DFT results

Q: What does r2SCAN meta-GGA give for Sn₂LiTe₃ (C2/c, #15)?
A: The heat of formation is -0.5 eV atom⁻¹.

Q: What does r²SCANh give for Hf₅Lu₂O₁₃ (P1, #1)?
A: The calculated minimum direct energy gap is 5.98 eV, the calculated Eg (with SOC) is 5.85 eV, the crystal density is 10.33 g/cm3 and the E_compound − E_competing phases is 21 meV per atom.

Q: What does HSE06+D3 give for HfSe3 (P21/m)?
A: The calculated band-gap energy is 0.6 eV.
Measurements on it find an optical gap of 1.02 eV (ZrSe3 type, diffuse reflectance spectroscopy).

Task: estimate the r2SCAN meta-GGA result for PdCe₂N₂H₂ (I4/mmm, #139).
Answer: cell volume per atom 14 Å³/atom

Task: estimate the a fit to the RPA's screening (on r²SCAN's bands) result for SrAg₂SiS₄ (I4̄2m, #121).
Answer: screening parameter μ 1.30 Å⁻¹

Task: estimate the DFT (PBE) result for Lu3O4Cl (R-3m).
Answer: cell volume per atom 15 Å³/atom

Task: estimate the r²SCANh result for AgAcO₂ (R3̄m, #166).
Answer: cell volume per atom 21 Å³/atom

Task: estimate the HSE06 hybrid DFT result for MgKPO₄ (I4̄, #82).
Answer: calculated minimum direct energy gap 6.52 eV, crystal density 2.37 g/cm3 and E_compound − E_competing phases 36 meV per atom

Task: estimate the r²SCAN+rVV10 result for Sr2Zn2O(BO3)2 (P312).
Answer: calculated band-gap energy 3.1 eV

Q: What does r2SCAN meta-GGA give for LaCa₂H₇ (Immm, #71)?
A: The heat of formation is -0.6 eV atom⁻¹.

Task: estimate the r²SCAN+rVV10 result for Mg2SiS4 (I-4).
Answer: cell volume per atom 22 Å³/atom

Task: estimate the r²SCAN+rVV10 result for FeNiSe₄ (P2₁/c, #14).
Answer: maximum on-site magnetic moment 1.14 μ_B, magnetic polarization J 0.00 T and energy gain of the FM state over the most stable alternative spin configuration -74 meV per magnetic atom

Task: estimate the r²SCAN+U result for MnSeO₃ (P2₁/c, #14).
Answer: heat of formation -1.4 eV atom⁻¹
When MnSeO3 (amorphous) is measured, the formation enthalpy is -165.9 kcal/mol (298 K, solution calorimetry).

Q: What does a study of an altermagnet's splitting in HSE06 (with r²SCAN+U's k-mesh correction) give for CoF₃ (Ibam, #72)?
A: The mean altermagnetic spin-splitting energy calculated with the HSE06 hybrid functional is 0.075 eV.

Task: estimate the r2SCAN meta-GGA result for SnCaN₂ (I4₁/amd, #141).
Answer: total magnetic moment per atom 0.0 μB per atom

Task: estimate the r2SCAN meta-GGA result for MnLu₂S₄ thiospinel.
Answer: crystal density 5.47 g/cm3, E_compound − E_competing phases -5 meV per atom and atomization energy per atom 5.37 eV atom⁻¹
In the lab, it shows a density of 5.44 g/cm³ (spinel).